Calculated properties

We ran RPBE on diffusion of the pair of substitutional As and a vacancy on Si sites along the (103)[010] symmetric tilt grain boundary in C11b WSi2 (remark: not checked against measurements) and found that its segregation energy relative to the same defect in bulk WSi$_{2}$ (negative = favourable) is -1.03 eV.